* Pt2AgS4 (P2/m): MACE-MPA-0 (machine-learned potential) atomic volume 19.8 A^3/atom
* MoP2 (Cmc21): PBEsol+SOC electronic DOS in a window of about ±0.2 eV centered on the Fermi energy 0.174 states/eV per atom
* YZrTiNi9 (R3m): vdW-DF-C09 electronic DOS in a window of about ±0.4 eV centered on the Fermi energy 1.089 states/eV per atom
* GaBP2 (P3m1): DFT (PBEsol) atomic volume 15.6 A^3/atom
* CoPd5 (Cmmm), spin spiral, turn angle 120°: DFT-LDA magnetic moment 0.00 μB/atom
* Al2PAs (P-4m2): r2SCAN meta-GGA lowest zone-centre optic mode frequency (negative when imaginary) 131.0 cm^-1
* CrRu2Ir6 (C2/m), (001) biaxial strain, ε = +1.6%: r2SCAN-L electronic DOS in a window of about ±0.2 eV centered on the Fermi energy 0.977 states/eV per atom
* CdHg4Se2Te3 (I-4m2): DFT (PBEsol) a 4.517 Å, cell length c 31.61 Å, density 7.495 g/cm^3, average nearest-neighbor distance ⟨d_NN⟩ 2.735 Å
* Sr2La2ZnW2O12 (R-3m): r2SCAN meta-GGA atomic volume 12.8 A^3/atom
* Ga7As6Sb (R3m), constrained to the Ga7P6Sb lattice: r2SCAN meta-GGA average nearest-neighbor distance ⟨d_NN⟩ 2.387 Å, As-site bond length averaged over the 4 nearest neighbours 2.388 Å
* Nb (Im-3m): r2SCAN meta-GGA reflectance (589 nm) 53.82 %, extinction coefficient κ (λ = 589 nm) 3.155, index of refraction n for 193 nm light 0.786, extinction coefficient κ (λ = 193 nm) 3.004; vs experimental value: refractive index = 2.92 (at 527.6 nm)
* SnTe2 (I4/mcm): DFT-LDA electronic DOS in a window of about ±0.2 eV centered on the Fermi energy 0.224 states/eV per atom, Hill-averaged shear modulus G_H 14.66 GPa, E_VRH 39.97 GPa, elastic stiffness constant C11 69.72 GPa, elastic stiffness constant C12 59.92 GPa, elastic stiffness constant C13 35.36 GPa
* CuMoF6 (R-3): WC electronic DOS in a window of about ±0.4 eV centered on the Fermi energy 0.522 states/eV per atom, near-E_F spin polarization 95.93 %, maximum local spin moment 1.024 Bohr magnetons
* V2SiN2S2 (P-6m2): LAK atomic volume 11.8 A^3/atom
* ZrSnPtSe6 (P3m1), (0001) biaxial strain, ε = +1%: r2SCAN+D3(BJ) strain energy per atom 2.285 meV/atom, mean in-plane normal stress in the tension-positive convention 1.468 GPa
* BaIrPtS6 (P312): MACE-MPA-0 (machine-learned potential) (remark: without LO-TO splitting) highest optical phonon frequency at Γ 335 cm^-1